Computed values

reaction CH3CH(CH3)OH* → CH3C(CH3)OH* + H* on Ru(0001) precovered with 1.3 DMPD per nm², 1.59 nm² cell, dmpd: 2,4-dimethylpentadienyl | harmonic transition-state theory on rev-vdW-DF2 (remark: this method missed its lab check on clean surfaces' barriers; any barrier to entering the layer is left out; may be too fast, as any rise to the separated fragments isn't counted) | log10(reaction probability per collision from the gas) at 300 °C, site blocking by the layer ignored: -3.9
the reaction Mo(CH2CHCH2)Cp(CO)2* → Mo(CH2CCH2)Cp(CO)2* + H* on Mo(321) precovered with 6.6 CO per nm², 1.67 nm² cell | harmonic transition-state theory on optB88-vdW//rev-vdW-DF2 (remark: the same calculation in rev-vdW-DF2 missed its lab check on clean surfaces' barriers; the barrier may be far too high, as the path may not begin at the reactant's lowest pose; any barrier to entering the layer is left out; may be too fast, as any rise to the separated fragments isn't counted) | log10(reaction probability per collision from the gas) at 300 °C, site blocking by the layer ignored: 0.0